Simulation summary

Task: estimate the r²SCAN result for InIrO6Pd [P-31c].
Answer: net spin moment 0.00 μB/atom

Q: What does r2SCAN+U give for CoNa4O6Te [P2/c]?
A: The net spin moment is 0.25 μB/atom.

Task: estimate the r2SCAN+rVV10 result for CrInS3 [P21/m].
Answer: net spin moment 0.00 μB/atom

Task: estimate the r2SCAN+rVV10 result for C15H16N5O3 [P-1].
Answer: net spin moment 0.00 μB/atom

Task: estimate the r²SCAN result for BaEuCu2Te2F2 [P4mm].
Answer: net spin moment 0.00 μB/atom

Task: estimate the r2SCAN+U result for Br6Na2RbU [R3].
Answer: net spin moment 0.30 μB/atom

Task: estimate the r²SCAN result for YVOSe2 [C2/m].
Answer: net spin moment 0.40 μB/atom

Task: estimate the r²SCAN result for FeNiCu2 [Pmm2].
Answer: net spin moment 0.00 μB/atom

Q: What does r²SCAN give for AmBa2O6Ta [C2/m]?
A: The net spin moment is 0.60 μB/atom.

Task: estimate the r²SCAN result for CuO6Ru2 [P42/mnm].
Answer: net spin moment 0.00 μB/atom

Q: What does r2SCAN+U give for AcCoNbO6 [C2]?
A: The net spin moment is 0.00 μB/atom.

Task: estimate the r²SCAN result for Ge6Mn6Sc [Immm].
Answer: net spin moment 0.99 μB/atom

Q: What does r2SCAN+U+rVV10 give for AgCl5MnTl2 [Cmc21]?
A: The net spin moment is 0.00 μB/atom.

Q: What does r2SCAN+rVV10 give for Cs5Cr2S6 [P1]?
A: The net spin moment is 0.15 μB/atom.

Q: What does r2SCAN+U give for Cu3F12FeK2 [P-1]?
A: The net spin moment is 0.17 μB/atom.

Q: What does r²SCAN give for Ti5Mn4Ir [P4/mmm]?
A: The net spin moment is 0.00 μB/atom.